Calculated properties

compound & space group & system & theory & remark & result \\
\hline
hydroxylated α-cristobalite SiO$_{2}$(101) (single silanols, 4.9 OH/nm²) & - & reaction O-AlMeCl* + H2O → O-AlMe(OH)* + HCl (co-reactant's ligand exchange; following O-H* + AlMe2Cl → O-AlMeCl* + CH4; the grafted Al is bonded to one O and one OH of the surface), 1.63 nm² cell & HSE06-D3(BJ)//r2SCAN+rVV10 & not checked against measurements; includes a rearrangement of the surface & reactant adsorption energy (negative if bound) -1.11 eV \\
the reaction AlH2(acac)* → AlH2* + acac* on Al-terminated Ni2Al3(10-11) & - & acac: acetylacetonate & RPBE//rev-vdW-DF2 & the saddle has no imaginary mode on a rigid slab; the barrier may be far too high, as the path may not begin at the reactant's lowest pose & E$_{a}$,app (from the gas-phase reactant) -0.56 eV \\
adsorbed Ga monomer on fully H-capped Si(111) (one H per topmost Si) & - & - & rev-vdW-DF2 & the same calculation in r2SCAN+rVV10 missed its lab check on barriers & lowest-barrier direction's hop activation energy 0.085 eV \\
monoclinic O$_{2}$Zr & P2$_{1}$/c, No. 14 & $\mathrm{O_{i}}$-$\mathrm{Cl_{O}}$ complex, charge -2, spin 1/2, on the O site with 3 Zr at a mean 2.09 Å, about C1 symmetry, nucleus: Zr with 7 O at 2.06 to 2.28 Å, 3.15 Å from the atom with the most spin & HSE06 hybrid DFT & hardly checked against measurements for such a metal; much of the isotropic part may be the PAW potential's error; the isotropic part is numerically unsure by about 3 MHz; the orbital term is left out, and may be large; the isotropic part lacks core polarization & isotropic ⁹¹Zr HFCC 29.3 MHz \\
w-AlN & - & $\mathrm{Vac_{Al}}$-$\mathrm{Zr_{Al}}$ complex, charge 0, spin 1, about Cs symmetry, nucleus: N with 2 Al at 1.81 Å and 1 Zr at 1.95 Å, 3.31 Å from the atom with the most spin & PBEsol on HSE06 geometries & - & isotropic part of the nitrogen-14 hyperfine tensor 2.06 MHz; ¹⁴N anisotropic hyperfine constant b (A∥ = a + 2b) 1.51 MHz; ¹⁴N nuclear quadrupole coupling constant -1.36 MHz; Voronoi atomic spin population ρ 0.072 electrons \\
gas-phase formation of Sc(CH$_{3}$)$_{3}$ and Al(CH$_{3}$)$_{2}$Br from Sc(CH$_{3}$)$_{2}$Br and Al(CH$_{3}$)$_{3}$ via ligand exchange & - & - & CCSD(T)//ωB97X-D3(BJ) & not checked against measurements & enthalpy change from reactants to products at 298 K 69.7 kJ/mol \\
Ti(C$_{6}$H$_{6}$)$_{2}$(NH$_{3}$) adsorbed on the N/Ti-terminated TiN(100) surface & - & - & RPBE//rev-vdW-DF2 & the same calculation in rev-vdW-DF2 missed its lab check & formation energy w.r.t. Ti(s) + CH$_{4}$(g) + NH$_{3}$(g) + H$_{2}$(g) 15.26 eV \\
CH$_{3}$C(CH$_{2}$)CH$_{3}$ on the (101) face of Al/Cu-terminated θ-CuAl$_{2}$ & - & - & rev-vdW-DF2 & - & minimum bond length from adsorbed-species carbon to surface aluminum 2.53 angstrom; r$_{max}$(C–C), adsorbate-internal bonds 1.49 angstrom \\
Pd2Si & P-62m & Mn on Si's site, the lowest of the inequivalent sites, rich limits set by the pure elements or spontaneous vacancies, ignoring other compounds & PBEsol on r2SCAN geometries & not checked against measurements & defect formation energy of dissolved Mn, Pd-rich chemical potentials, bulk Mn reference -0.21 eV; defect formation energy of dissolved Mn, Si-rich chemical potentials, bulk Mn reference 2.09 eV \\
monoclinic HfO$_{2}$(001) bearing 7.6 bridging OH per nm² (hydroxylated) & - & reaction O-H* + SiH3(NiPr2) → O-SiH3* + HNiPr2 (first ligand exchange), 1.06 nm² cell & r2SCAN+rVV10 & not checked against measurements; other bonds change too & overall reaction energy ΔE (isolated reactants → isolated products) -0.85 eV; pre-desorption reaction energy E$_{rxn}$ (vs. separated reactants) -1.63 eV; volatile by-product desorption energy 0.78 eV \\
the gas-phase dissociative ionization e⁻ + CoCp(CO)(CNMe) → CoCp(CNMe)⁺ + CO + 2 e⁻ & - & CNMe: methyl isocyanide & ωB97M-V//ωB97X-D3(BJ) & not checked against measurements; far from the other functionals; the double hybrid and the other functionals disagree & 0 K thermochemical threshold energy 7.08 eV \\
low-k OSG Si-O scission by HF with H$_{3}$PO$_{4}$ (aqueous, cluster model Si(CH$_{3}$)(OH)$_{2}$-OSi(OH)$_{3}$) & - & 3 further explicit waters, etchant at 1 mol/L, its parts already together, associative path & r2SCAN-D4/SMD//B3LYP-D4 & this method missed its lab check; in ωB97M-V/SMD it lies below a neighboring minimum, so is no barrier from that side & free energy of the second transition state (Si–O bond breaking and hydrogen transfer) with respect to the isolated reactants at 25 °C 40.4 kJ/mol \\
a Si vacancy near the interface of SiO2 on Si(111) & - & 4.9 Å into the Si from interface 1, at a site bonded to 4 Si & TASK & one site in one model; a nearby site is lower; a lower state of another sort isn't counted; the defect moves or rebonds away from this site; the same calculation in HSE06 missed its lab check & ε(-1/-2) − E$_{VBM}$, Si 1.00 eV \\
amorphous mixed oxide of indium, gallium and zinc in the atomic proportions 1:4:1 & - & In atom (bonded to 6 O; 3.66 Å from the defect) at an O vacancy (charge 0; the missing O was bonded to 2 Ga and 1 Zn; nearest metals Ga at 1.5 Å, Ga at 1.6 Å, Zn at 2.2 Å, Zn at 3.6 Å and Zn at 3.6 Å) & r2SCAN meta-GGA & such values missed their lab check, which had only other elements; a learned potential made the glass & quadrupole coupling constant C_Q of ¹¹⁵In -100 MHz; asymmetry parameter of the nuclear quadrupole interaction 0.89 \\
gaseous GeF4(py) & - & name: tetrafluoro(pyridine)germanium & binary-encounter-Bethe (BEB) theory on G0W0 levels//ωB97X-D3(BJ) & not checked against measurements & total electron-impact ionization cross section at 12 eV 0.129 Å²; total electron-impact ionization cross section at 15 eV 0.974 Å²; total electron-impact ionization cross section at 20 eV 4.32 Å²; total electron-impact ionization cross section at 30 eV 10.5 Å²; total electron-impact ionization cross section at 50 eV 16.6 Å²; total electron-impact ionization cross section at 70 eV 18.7 Å² \\
missing N atom near the interface of a Si$_{3}$N$_{4}$ film on Si(111) & - & 3.2 Å into the amorphous Si3N4 from interface 1, at a site bonded to 3 Si & HSE06 hybrid DFT & one site in one model; this method missed its lab check & ε(+1/0) − E$_{VBM}$, Si 0.30 eV; E$_{CBM}$(Si) − ε(+1/0) 0.83 eV; E(+1/0) − E$_{V}$, with E$_{V}$ of amorphous Si$_{3}$N$_{4}$ 1.77 eV; thermodynamic transition level (+1/0), energy below the conduction band minimum of amorphous Si$_{3}$N$_{4}$ 2.67 eV; ε(0/-1) − E$_{VBM}$, Si 0.90 eV; E$_{CBM}$(Si) − ε(0/-1) 0.22 eV \\